DFT results

amorphous HfO2 with 6.7 OH per nm², reaction [CH3S]* + Hf(NMe2)4 → NMe2* + [CH3S]Hf(NMe2)3 (Hf(NMe2)4 = tetrakis(dimethylamido)hafnium) at a full inhibitor layer of methanethiol (bound by MeSH + OH* → CH3S* + H2O; 3.3 per nm²), less one molecule per cell,, 1.19 nm² cell by HSE06-D3(BJ)//r²SCAN+rVV10 (remark: not checked against measurements; one patch of a glass that a learned potential made) → overall energy change of reaction from isolated reactants to isolated products 0.24 eV
polar orthorhombic (Pca21) ZrO2 with La on 3.12% of the cation sites and F on 1.56% of the anion sites, stress-free, one quasi-random Zr31LaO63F cell by HSE06 on r²SCAN+rVV10 geometries (remark: not checked against measurements) → calculated E_gap (counting any defect levels) 5.51 eV
amorphous In-Ga-Zn oxide (In:Ga:Zn = 1:4:1), Ga atom (neighbours O at 1.87, 1.88, 1.89, 1.99 and 2.12 Å; nearest metal Zn at 2.88 Å; 2.62 Å from the defect) at interstitial H (charge 0; as H on metal; nearest metals Zn at 2.0 Å, Ga at 2.1 Å, Ga at 2.6 Å, Ga at 2.9 Å and Ga at 3.2 Å) by r2SCAN (remark: a learned potential made the glass; this method's Ga and In couplings were 30 to 70% too small in two measured radicals; the isotropic part lacks core polarization; this form is never the stable one in HSE06) → ⁶⁹Ga isotropic HFC constant -30.1 MHz, ⁶⁹Ga principal hyperfine coupling (smallest in magnitude) -29.6 MHz, intermediate-magnitude principal value of the ⁶⁹Ga hyperfine tensor -29.8 MHz, ⁶⁹Ga hyperfine principal value (largest in magnitude) -31.1 MHz
aqueous [CoF(OH)(H2O)4], octahedral, quartet by B3LYP-D4/C-PCM with no outer waters → bond distance between Co and F 1.973 Å, Co–O(hydroxide) bond distance 1.958 Å, shortest Co–OH2 bond length 2.223 Å, greatest cobalt–oxygen bond length to an aqua ligand 2.245 Å
V_O near the orthorhombic Hf0.5Zr0.5O2(100)/amorphous SiO2 interface, distance to interface 2 = 2.1 Å, in a-SiO2, Si coordination number 2 by HISS (remark: one site in one model; a metastable level in HSE06; the same calculation in HSE06 missed its lab check) → CTL (+1/0) relative to the o-Hf0.5Zr0.5O2 VBM 1.13 eV
gaseous NiPr⁻, doublet, anion of: isopropylnitrene by ωB97X-D3(BJ) → charge on each CH3 unit by Hirshfeld partitioning -0.13 e, net charge on the CH group from Hirshfeld population analysis -0.16 e, N Hirshfeld charge -0.58 e, Hirshfeld spin per CH3 unit 0.05, Hirshfeld N_α − N_β for the CH group 0.05, N Hirshfeld spin population 0.84
trigonal Te in P3121, interstitial W by r²SCAN+rVV10 (remark: this charge state isn't settled) → minimum W–Te interatomic distance in charge state +2 2.53 Å, minimum W–Te interatomic distance in charge state 0 2.63 Å
gas-phase reaction InF2Cl → InF2 + Cl by PBE0-D3(BJ) → In-L bond length in the reactant (L = leaving ligand, bound through Cl) 2.278 Å, total Wiberg-Mayer bond order to the dissociating ligand 0.98, compliance-based force constant of the bond that breaks 244 N/m, net charge on the dissociating ligand in the undissociated reactant from Bader analysis -0.52 e, unrelaxed electronic dissociation energy 353 kJ/mol
diffusion of the Si vacancy along the (110) twin boundary in MnP-type NiSi by RPBE (remark: not checked against measurements) → ΔE_seg (reference: same defect in bulk NiSi, negative = segregation favored) -0.57 eV
a-In–Ga–Zn–O with cation ratio In:Ga:Zn = 5:1:3, Zn atom (bonded to 4 O; 3.72 Å from the defect) at interstitial H (charge -1; as H on metal; nearest metals In at 1.8 Å, Zn at 1.9 Å, In at 2.3 Å, Ga at 2.5 Å and Zn at 3.4 Å) by LAK on r²SCAN geometries (remark: such values missed their lab check; a learned potential made the glass; usually not the lowest form at this charge) → nuclear quadrupole coupling constant C_Q of ⁶⁷Zn 9.9 MHz
zinc blende AlAs in No. 216, In-on-Al substitution, uncharged defects, concentration 1×10^20 cm^-3 by r²SCAN + T-matrix and Boltzmann transport (remark: this method missed its lab check) → phonon thermal conductivity at 300 K with the defect's mass mismatch but unchanged force constants 42.6 W/mK, κ_L (300 K, defect IFC perturbation only) 74.7 W/mK
cobalt impurity at a Σ13 (320)/[001] symmetric tilt grain boundary in face-centered cubic copper, Cu-site substitution, solute areal density 4.34 nm⁻² by PBEsol (remark: the solute's site lies off the boundary plane) → μ(Co solute) 1.56 μB
NiAl in No. 221, under uniaxial tension along [100], all other stress components relaxed by RPBE → true stress in tension at 30% strain 17.0 GPa, true stress in tension at 32.5% strain 19.7 GPa, true stress in tension at 35% strain 22.5 GPa, true stress in tension at 37.5% strain 25.1 GPa
CoAl in No. 221, under uniaxial tension along [111], all other stress components relaxed by r2SCAN (remark: run without spin, though a magnetic state lies lower at the highest stress) → transverse strain perpendicular to the loading direction and to [1-10] at 1% tensile strain -0.2 %, transverse strain perpendicular to the loading direction and to [1-10] at 2.5% tensile strain -0.4 %, transverse strain perpendicular to the loading direction and to [1-10] at 5% tensile strain -0.9 %, transverse strain perpendicular to the loading direction and to [1-10] at 7.5% tensile strain -1.3 %, transverse strain perpendicular to the loading direction and to [1-10] at 10% tensile strain -1.8 %, transverse strain perpendicular to the loading direction and to [1-10] at 12.5% tensile strain -2.2 %
Ru(0001) fully covered with fcc-site H, C atom (in CH4, which has no bond to the surface; bonded to 4 H) of reacted AlMe2(OiPr) (split into C4H10AlO (on Ru) and CH4 (with H from the slab, with no bond to the surface)), areal coverage of 0.99 per square nanometer by PBEsol ΔSCF on r²SCAN+rVV10 geometries (remark: not checked against measurements; other products may be lower; the hole is probably overscreened in this small cell) → C 1s BE shift referenced to C with 3 H and one Al as bonded neighbours in Me2Al(OiPr) vapour, after addition of the adsorbate-free substrate's work function -0.11 eV
reaction Ti(N(CH3)2)3(Cp)* → Ti(N(CH3)2)3* + (Cp)* on Si-terminated C54-TiSi2(111) by harmonic transition-state theory on r²SCAN+rVV10//rev-vdW-DF2 (remark: the same calculation in rev-vdW-DF2 missed its lab check on barriers; a much lower path may exist; DFT didn't follow the whole path) → log₁₀ of the forward rate constant k_f (s⁻¹) at 200 °C 0.9, log₁₀ of the forward rate constant k_f (s⁻¹) at 300 °C 3.2, log₁₀ of the forward rate constant k_f (s⁻¹) at 400 °C 4.7, log10 of the probability of reaction per surface impingement from the gas at 300 °C -6.1
pseudomorphic Zn on clean TiC(100) by r²SCAN+rVV10 → misfit strain ε_m, bcc (100) reference at equal volume per atom (tensile positive) 0.1 %
subsurface interstitial S under the Al-terminated RuAl(100) surface, 1.4 S atoms/nm², most stable site 2.15 to 4.3 Å deep by r²SCAN+rVV10 on rescaled rev-vdW-DF2 geometries (remark: the same calculation in rev-vdW-DF2 missed its lab check on pure metals) → absorption energy (S referenced to gas-phase H2S − H2, negative = exothermic) 2.87 eV, energy difference ΔE with respect to S at the surface adsorption site 4.77 eV
the reaction SiFCH3* → SiCH3* + F* on Si-terminated PtSi(011) (axes b < a < c) by optB88-vdW//rev-vdW-DF2 (remark: the same calculation in rev-vdW-DF2 missed its lab check) → reaction barrier measured from the adsorbed reactant 0.46 eV
dissociative ionization of gas-phase HfCl(OH)2 by electron impact to give Hf(OH)2⁺ + Cl + 2e⁻ by CCSD(T)//ωB97X-D3(BJ) (remark: not checked against measurements) → 0 K thermochemical limit for the reaction 11.71 eV
anion dissociation (RhO3⁻ → RhO2 + O⁻, gas phase) by ωB97M-V//ωB97X-D3(BJ) (remark: not checked against measurements; the double hybrid and the other functionals disagree) → ΔE_diss(0 K) 5.17 eV
gas-phase reaction PCl2 → PCl + Cl by a collision-limit estimate on r²SCAN-D4//PBE0-D3(BJ) (remark: not checked against measurements) → log10 k_∞ (s⁻¹), upper bound, 200 °C -20.5, log10 k_∞ (s⁻¹), upper bound, 300 °C -14.2, log10 k_∞ (s⁻¹), upper bound, 400 °C -9.7
gaseous La(SMe)3 by PBE0-D3(BJ) → La-S internuclear separation (center-ligand) 2.664 Å, intrinsic atomic orbital charge on the central La 0.91 e, q_Bader(La), central atom 1.90 e
interstitial H2 in amorphous Ga-Zn-O (Ga:Zn = 1:2), E_F = E_CBM, with respect to H2(g) by DD-PBE0 (remark: a learned potential made the glass; not checked against measurements) → intact-H2 formation energy standard deviation (over sites next to voids, defect charge 0) 0.08 eV
amorphous In-Ga-Zn oxide (In:Ga:Zn = 2:1:2), In atom (bonded to 6 O; 2.76 Å from the defect) at interstitial H (charge +1; as a hydroxyl; nearest metals Ga at 2.3 Å, Ga at 2.3 Å, Zn at 2.7 Å, In at 2.8 Å and Zn at 3.0 Å) by r2SCAN (remark: such values missed their lab check, which had only other elements; a learned potential made the glass) → ¹¹⁵In NMR quadrupolar coupling parameter C_Q -79 MHz, quadrupolar asymmetry 0.50
gas-phase dissociative electron attachment e⁻ + Ru(dmbd)(CO) → Ru(dmbd)⁻ + CO, dmbd: 2,3-dimethylbutadiene by B2GP-PLYP-D3(BJ)//ωB97X-D3(BJ) (remark: not checked against measurements) → 0 K thermochemical limit for the reaction 2.10 eV
bare Mo(110) slab, reaction [C4H9O3P]H* + Hf(NMe2)4 → [C4H9O3P]Hf(NMe2)3* + HNMe2 (Hf(NMe2)4 = tetrakis(dimethylamido)hafnium) at a full inhibitor layer of butylphosphonic acid (bound by BuPO3H2 → PC4H10O3* + ½ H2; 5.9 per nm²), less one molecule per cell,, 1.54 nm² supercell, gas pressure 10 Pa by transition-state theory on optB88-vdW//r²SCAN+rVV10 (remark: not checked against measurements; a structure isn't fully relaxed; from a constrained structure, not a true saddle; the final products' energy is unknown; the reference layer relaxed to a lower form; with estimated vibrations) → log10 of the net turnover frequency in s⁻¹ at 150 °C, neglecting competing reactions -41.9, log10 of the net turnover frequency in s⁻¹ at 250 °C, neglecting competing reactions -35.1, log10 of the net turnover frequency in s⁻¹ at 350 °C, neglecting competing reactions -30.4
amorphous In-Ga oxide (In:Ga = 1:1), H atom (neighbours Ga at 1.64 Å (which has 4 O), In at 2.14 Å (5 O); nearest O at 2.49 and 2.56 Å) at an O vacancy holding one H (charge 0; as H on metal; the missing O was bonded to 1 In and 2 Ga; nearest metals In at 1.6 Å, Ga at 2.0 Å, Ga at 2.7 Å, Ga at 3.5 Å and In at 3.7 Å) by LAK on r²SCAN geometries (remark: not checked against measurements; a learned potential made the glass; this form is never the stable one in HSE06) → isotropic ¹H HFCC 13.8 MHz, principal value of A(¹H) with the smallest magnitude 11.9 MHz, ¹H A-tensor principal value (middle by absolute value) 12.6 MHz, ¹H HFCC (largest-magnitude principal component) 17.0 MHz
S at the Σ5 (210)[001] symmetric tilt grain boundary in fcc Ir, substituting for Ir, 1.21 solute atoms per nm² by PBEsol+SOC + Landauer transport (remark: the same calculation in r2SCAN missed its lab check on pure metals' clean boundaries; may not be converged) → change in specific resistance relative to the clean grain boundary 0.088 fΩ m², resistance–area product (RA) 0.584 fΩ m², mean electron reflection probability 53.3 %, areal Landauer conductance 0.9128 ×10¹⁵ S/m²
a-In-Zn-O (cation ratio In:Zn = 1:3), O atom (bonded to 2 In and 2 Zn at 1.95 to 2.15 Å), pristine, quenched model 3 by r²SCAN with semicore states (remark: such values missed their lab check; a learned potential made the glass; the sign means little, as η is near 1) → oxygen-17 quadrupolar coupling C_Q 2.73 MHz
CH4 adsorbate on a bare α-Al2O3(0001) slab, adsorbed without dissociation, 0.73/nm² by r²SCAN+rVV10 → surface deformation energy 0.10 eV, ΔE_def of the adsorbate 0.03 eV, adsorbate-slab interaction energy, excluding deformation energies -0.51 eV, adsorption energy contribution from nonlocal vdW correlation -0.12 eV, change in zero-point energy upon adsorption 0.04 eV, highest harmonic vibrational frequency of the adsorbate 3137 cm⁻¹
near-interface oxygen vacancy in a-SiO2/a-InGaZnO4, structural model 2, distance to interface 2 = 4.4 Å, in a-SiO2, Si coordination number 2 by HSE06 (remark: one site in one model) → total spin moment in charge state +1 1 μB, closest Si–Si distance across the vacancy at charge +1 4.34 Å, Hirshfeld spin on the main spin-bearing atom, Si, q = +1 0.72 μB